Compound & Symmetry & System & Theory & Remark & Relative energy E$_{rel}$ (reference: Imm2 ordering) [meV/atom] \\
\hline
Cu2SnTe3 & Cc & Cc order & PET-OMat-S (machine-learned potential) & - & 0.641 \\
Na3BrI2 & Cm & P1 order & DFT-PBEsol & - & 1.675 \\
SnPb$_{2}$STe$_{2}$ & C2/c & - & DFT-r2SCAN & - & 2.443 \\
RbKMg2BiSb & Aem2 & - & DFT-PBEsol & - & -0.189 \\
Pb$_{4}$Se$_{3}$Te & Pmmm & - & DFT-PBEsol & - & -4.403 \\
Li2GeTe3 & P1 & - & DFT-HSE06 & doubtful: it includes the strain energy of another functional's geometry & 42.58 \\
Sr$_{4}$MgZn$_{3}$Ge$_{4}$ & Pmm2 & - & DFT-HSE06 & doubtful: it includes the strain energy of another functional's geometry & 0.640 \\
Cd3S2Te & Cc & - & DFT-r2SCAN & - & -1.720 \\
InPd4BiSb2 & P1 & - & BEEF-vdW & doubtful: it includes the strain energy of another functional's geometry & -9.252 \\
Rb$_{2}$PdSSe & C2/m & C2/m order with 50% unlike pairs & DFT-PBEsol & - & -0.847 \\
CsRbCd$_{2}$SbAs & P1 & - & DFT-r2SCAN & - & 0.311 \\
LaYAl$_{2}$O$_{6}$ & Pmma & Pmma order with 33% unlike pairs & MACE-MPA-0 (machine-learned potential) & - & 5.859 \\